Computed values

formula, system, functional, remark, result
"hydrogen-covered Si(001)-(2×1) surface, apart from the reaction site, with one arsenic atom in the nearest equivalent top-layer site that has no bond to the reaction site", "reaction Cl* + H* → HCl(g) (recombinative desorption) at neighbouring atoms of two dimers in one row (Si-Cl and Si-H), no H bonded to As, surface unit cell of 2.36 nm²", rev-vdW-DF2//r2SCAN+rVV10, not checked against measurements, "ΔE_rxn (separated products) 3.09 eV; reaction energy ΔE before by-product desorption, products adsorbed 2.84 eV; energy required to desorb the gaseous product 0.25 eV"
decomposition of SiH3Cl* into SiH3* and Cl* over the Mo/Si-terminated (110) facet of MoSi2 in its tetragonal phase, -, rev-vdW-DF2, not checked against measurements, "reaction energy E_rxn, non-interacting separate adsorbates -0.11 eV"
amorphous SiO2, "reaction Si-O + HCl → Si-Cl + H-O of one molecule with one Si-O bond, at one 1.61 Å bond picked as typical, with the attacked Si bonded to 4 O, and the leaving O to 2 Si at an angle of 158° to the bond", rev-vdW-DF2 on r2SCAN+rVV10 geometries, the same calculation in r2SCAN+rVV10 missed its lab check on reaction energies; a learned potential made the glass, product-state energy with the free molecule plus empty glass as the zero of energy (negative = more stable) 1.02 eV
reaction TiCpN* + H* → TiN* + CpH* on N/Ti-terminated TiN(100), -, optB88-vdW//rev-vdW-DF2, this method puts whole depositions too far uphill, "reaction energy E_rxn, non-interacting separate adsorbates 1.77 eV"
otherwise clean Si(001)-2×1 at ε∥ = +3.0%, "reaction GeH3* → GeH2* + H* (decomposition of an adsorbed fragment; the group's H moves to a surface Si atom that is two bonds from its site, and its Ge atom bonds to a surface Si atom that is bonded to its site) at the two atoms of one dimer (Si-GeH3 and Si-H), slab model with a 2.51 nm² lateral cell", HSE06-D3(BJ)//r2SCAN+rVV10, not checked against measurements; a bare dimer is flat rather than buckled in some state; on this stretched face a flat dimer may be lower; the path was followed in a higher electronic state, E_rxn -0.22 eV
the reaction CH3NHCH* → CH3NHC* + H* on Ni(111), -, RPBE//rev-vdW-DF2, not checked against measurements, "reaction energy E_rxn, non-interacting separate adsorbates -0.79 eV"
amorphous phase of Y2Si2O7, "reaction Y-O + HF → Y-F + H-O of one molecule with one Y-O bond, one representative scissile bond (2.22 Å), attacked Y centre bound to 7 O, leaving-group O bound to 1 Si and 2 Y at 100° and 131° to the scissile bond", r2SCAN+rVV10, this method missed its lab check on reaction energies; a learned potential made the glass; other bonds change too; the search is unsure in glasses with a metal; the molecule falls apart with no barrier; the attacked bond doesn't fully break, product-state energy with the free molecule plus empty glass as the zero of energy (negative = more stable) -0.63 eV
a-MoO3 with 4.1 OH/nm² (Mo native oxide model), "reaction O-H* + HfCl4 → O-HfCl3* + HCl at a full inhibitor layer of (dimethylamino)trimethylsilane (bound by SiMe3(NMe2) + H* → SiC3H9* + C2H7N; 2.7 per nm²), 1.46 nm² of surface per supercell", rev-vdW-DF2//r2SCAN+rVV10, "not checked against measurements; a surface atom is drawn up, over an unknown barrier; one patch of a glass that a learned potential made", ΔE_rxn (separated reactants → separated products) 0.36 eV
the reaction CCHCHCHC* → CHCHC* + CHC* on Si-terminated NiSi2(111), -, rev-vdW-DF2, not checked against measurements; the surface itself rearranges, "reaction energy E_rxn, non-interacting separate adsorbates 0.43 eV"
"hydroxylated wurtzite ZnO(0001), with 5.6 bridging OH per nm²", "reaction O-ZnEt* + O → O-Zn(CH2CH2)* + OH (hydrogen abstraction by a radical; following O-H* + ZnEt2 → O-ZnEt* + C2H6; the grafted Zn is bonded to one O and one OH of the surface), 1.08 nm² cell", HSE06-D3(BJ)//r2SCAN+rVV10, "not checked against measurements; charge probably enters the slab's conduction band, so it's sensitive to the k-mesh and method; its electronic state is in doubt; the polar slab has an unscreened field", "ΔE_rxn from the separated reactants to the separated products -0.27 eV; overall reaction energy at the best site found, separated reactants to separated products -0.38 eV"
the reaction Ru(EtCp)2* → Ru(EtCp)* + (EtCp)* on Ru(10-15), -, rev-vdW-DF2, this method puts whole depositions too far uphill, "reaction energy E_rxn, non-interacting separate adsorbates -2.40 eV"
the reaction CH2C(O)O* → CH2CO* + O* on Pt(111), -, r2SCAN+rVV10//rev-vdW-DF2, not checked against measurements, "reaction energy E_rxn, non-interacting separate adsorbates 0.09 eV"
splitting of surface-bound Al(C2H5)(acac) into Al(C2H5) and acac adsorbates on the RhAl(110) surface terminated by aluminum and rhodium, acac: acetylacetonate, rev-vdW-DF2, this method puts whole depositions too far uphill, "reaction energy E_rxn, non-interacting separate adsorbates 0.88 eV"
"SiH2I* ⟶ SiHI* + H* at the Si-terminated (011) facet of RhSi (MnP structure type, lattice constants b < a < c)", -, rev-vdW-DF2, not checked against measurements, "reaction energy E_rxn, non-interacting separate adsorbates -0.07 eV"
amorphous HfO2 film surface with an areal OH density of 6.7/nm², "reaction O-H* + HfCp2Me2 → O-Hf(C5H5)Me2* + CpH (HfCp2Me2 = bis(cyclopentadienyl)dimethylhafnium) at a full inhibitor layer of trimethoxy(propyl)silane (bound by Si(nPr)(OMe)3 + H* → SiC5H13O2* + CH4O; 2.5 per nm²), less one molecule per cell,, 1.19 nm² of surface per supercell", optB88-vdW//r2SCAN+rVV10, not checked against measurements; one patch of a glass that a learned potential made, ΔE_rxn (separated reactants → adsorbed products) -0.45 eV; ΔE_rxn (separated reactants → separated products) -0.11 eV
amorphous TiO2 film surface with an areal OH density of 4.1/nm², "reaction SiMe3(NMe2) → SiC5H15N(H)* (in which the surface's O-H bond parts, with what it took from the surface in brackets; SiMe3(NMe2) = (dimethylamino)trimethylsilane), 1.46 nm² of surface per supercell", rev-vdW-DF2//r2SCAN+rVV10, not checked against measurements; one patch of a glass that a learned potential made, ΔE_rxn (separated reactants → adsorbed products) -1.48 eV
the reaction Ta(NH)* → Ta* + NH* on N-terminated ε-TaN(10-11), -, RPBE//rev-vdW-DF2, this method puts whole depositions too far uphill, "reaction energy E_rxn, non-interacting separate adsorbates 0.56 eV"
SiH3N(CH3)2_ads → SiH2N(CH3)2_ads + H_ads on silicon-terminated NbSi2(10-12), -, r2SCAN+rVV10//rev-vdW-DF2, not checked against measurements, "reaction energy E_rxn, non-interacting separate adsorbates -0.53 eV"
AlH(CH3)Cl_ads → Al(CH3)Cl_ads + H_ads on aluminum-terminated Al3Ta(110), -, r2SCAN+rVV10//rev-vdW-DF2, this method puts whole depositions too far uphill, "reaction energy E_rxn, non-interacting separate adsorbates 0.70 eV"
the reaction MoCp(CO)2* → MoCp(CO)* + CO* on Mo(111), -, r2SCAN+rVV10//rev-vdW-DF2, this method puts whole depositions too far uphill, "reaction energy E_rxn, non-interacting separate adsorbates -0.07 eV"
"decomposition PH3* → PH2* + H* over Si-terminated PtSi(011), indexed with b < a < c", -, r2SCAN+rVV10//rev-vdW-DF2, not checked against measurements, "reaction energy E_rxn, non-interacting separate adsorbates -1.00 eV"
Co adatom formation via Co(CH3CH(CH3)NCHCNCH(CH3)CH3)* → Co* + CH3CH(CH3)NCHCNCH(CH3)CH3* on the Si-terminated (111) face of CoSi2, -, rev-vdW-DF2, this method puts whole depositions too far uphill, "reaction energy E_rxn, non-interacting separate adsorbates 0.25 eV"
MoF3_ads → MoF2_ads + F_ads on silicon-terminated Mo3Si(110), -, rev-vdW-DF2, this method puts whole depositions too far uphill, "reaction energy E_rxn, non-interacting separate adsorbates -0.08 eV"
elementary step CH3CH(CH2)NC(CH2)NC(CH3)CH3* → CH3CH(CH2)NC(CH2)N* + CH3CCH3* on NiSi(111) with mixed Ni/Si termination, -, optB88-vdW//rev-vdW-DF2, not checked against measurements; the surface itself rearranges, "reaction energy E_rxn, non-interacting separate adsorbates -0.40 eV"
otherwise H-covered Si(110), "reaction SiH2CH3* → SiH* + CH4(g) (elimination from an adsorbed fragment; the group's CH3 leaves with one of its own H atoms) at two bonded surface atoms (Ge-SiH2CH3 and Ge-H), 1.25 nm² cell", HSE06-D3(BJ)//r2SCAN+rVV10, not checked against measurements, "ΔE_rxn (separated products) 1.86 eV; reaction energy ΔE before by-product desorption, products adsorbed 1.69 eV; energy required to desorb the gaseous product 0.17 eV"
"amorphous Si2N2O with 1.7 NH2, 3.4 OH and 3.4 NH per nm²", "reaction O-H* + HfCl4 → O-HfCl3* + HCl, 1.18 nm² cell", optB88-vdW//r2SCAN+rVV10, not checked against measurements; its edge-sharing tetrahedra may be unusually reactive; one patch of a glass that a learned potential made; the adsorbed by-product has given its proton to another atom; the slab has a lower form, ΔE_rxn (separated reactants → adsorbed products) -1.16 eV; energy of desorption of the volatile product 0.71 eV
decomposition of adsorbed CH3OH to adsorbed CH3 and adsorbed OH on Ir(111) with 13.6 preadsorbed F atoms per nm², slab area 1.03 × 10⁻¹⁴ cm² per cell, r2SCAN+rVV10//rev-vdW-DF2, not checked against measurements, "reaction energy E_rxn, non-interacting separate adsorbates 0.54 eV"
hydrogenated amorphous silicon nitride (SiN:H) with 20% H (modelled as Si44N62H26), "reaction Si-H + H2 → Si-H + H2 of one molecule with one Si-H bond, at one 1.47 Å bond picked as typical, with the attacked Si bonded to 1 H and 3 N, and the leaving H to 1 Si", r2SCAN+rVV10, "this method missed its lab check on reaction energies; the glass is a bond-switching model; an exchange, so it measures only a rearrangement of the glass", overall reaction energy from the separated molecule and glass to the reacted glass and gaseous by-product (negative if exothermic) 0.00 eV
COOH* dissociation into CO* and OH* on the Al-terminated θ-CuAl2(001) surface, -, RPBE//rev-vdW-DF2, not checked against measurements, "reaction energy E_rxn, non-interacting separate adsorbates -0.39 eV"
reaction Ti(N(CH3)2)2(C2H5)Cl* → Ti(N(CH3)2)2(C2H4)Cl* + H* on Al-terminated Al3Ti(110), -, rev-vdW-DF2, this method puts whole depositions too far uphill, "reaction energy E_rxn, non-interacting separate adsorbates 0.46 eV"
amorphous SiOₓ with x = 1.75 (modelled as Si40O70), "reaction Si-O + NH3 → Si-NH2 + H-O of one molecule with one Si-O bond, at one 1.61 Å bond picked as typical, with the attacked Si bonded to 4 O, and the leaving O to 2 Si at an angle of 142° to the bond", r2SCAN on r2SCAN+rVV10 geometries, the same calculation in r2SCAN+rVV10 missed its lab check on reaction energies; the glass is a bond-switching model, product-state energy with the free molecule plus empty glass as the zero of energy (negative = more stable) 1.35 eV
amorphous SiBCN with 8% H (modelled as Si28B24N54C8H10), "reaction B-N + H2O → B-OH + H-N of one molecule with one B-N bond, at one 1.51 Å bond picked as typical, with the attacked B bonded to 2 N and 1 C, and the leaving N to 1 B and 2 Si at angles of 124° and 140° to the bond", r2SCAN+rVV10, this method missed its lab check on reaction energies; the glass is a bond-switching model; this glass's gap and easiest reactions may be those of defects, product-state energy with the free molecule plus empty glass as the zero of energy (negative = more stable) -0.57 eV